Calculated properties

[r2SCAN] dirubidium trimolybdate in No. 15: self-trapped electron level depth = 1.81 eV, electron self-trapping energy = 0.81 eV